formula & space group & method & calculated band gap [eV] \\
\hline
LaIrZn & #74 & BEEF-vdW & 0.00 \\